Within r2SCAN, the (0001) surface of Ti4InGaN2 (P-6m2) (ending in In over Ti) is found to have a work function of 3.84 eV.
The (10-10) surface of Rb2Mo3O9(SeO3) (P63) (ending in O (out of MoO4) over half a plane of Se, O, MoO3 (out of MoO4) and MoO2, from the bulk band edges) was studied in r2SCAN, where its ionization potential equals 7.36 eV.
H at an interstitial site in K2AgAs3Se6 (P21/c) (in the growth that favours it most) was studied in r²SCAN+rVV10 with HSE06 band edges, where its formation energy with Fermi level in mid gap equals 1.28 eV.
An O atom occupying a N lattice site in Zn2VN3 (Cmc21) (site 8b at 0.15 0.18 0.39, in equilibrium with the phases into which the crystal would decompose) was studied in r²SCAN with HSE06 band edges (remark: further charges may be stable), where its formation energy with Fermi level in mid gap equals -0.38 eV.